First-principles data

polar o-phase (Pca21) HfO₂ (111) film with 8 layers of metal ions and vacuum on both sides, polar along c, both faces bare by r²SCAN+rVV10 (remark: not checked against measurements; includes the effect of the field from its faces' net charge) → excess energy per surface area (mean of both faces, relative to the crystal) 1.881 J/m², energy relative to the bulk monoclinic (P21/c) phase 374.4 meV per cation
polar o-phase (Pca21) ZrO₂ (111) film with 5 layers of metal ions and vacuum on both sides, polar axis [001], H₂O-covered surfaces (2 H₂O/46 Å² each) by one-shot HSE06 on r²SCAN+rVV10 orbitals and geometries (remark: not checked against measurements; includes the effect of the field from its faces' net charge; it may have no barrier to the lower form; only metastable) → excess energy per surface area (mean of both faces, relative to the crystal and free H2O at 0 K) 0.412 J/m², energy relative to the bulk monoclinic (P21/c) phase and free H2O at 0 K 180.1 meV per cation